Compound; System; Method; Remark; Increase in resistance-area product over the clean boundary [fΩ m²]; Area-specific resistance [fΩ m²]; Average reflection probability R for electrons incident from the (5 -14 3) grain [%]; Average reflection probability R for electrons incident from the (-5 -13 6) grain [%]; Landauer–Büttiker conductance per unit area [×10¹⁵ S/m²]
O interstitial at the asymmetric Σ23 (5 -14 3)/(-5 -13 6) grain boundary in bcc Mo (40.5° misorientation); site no. 73 of 86 in order of increasing energy from a machine-learning potential, 0.66 solutes per nm²; LAK + Landauer transport; "the same calculation in r2SCAN missed its lab check on pure metals' clean boundaries; it moved off that site as it relaxed"; 0.093; 1.07; 56.0; 55.2; 0.5206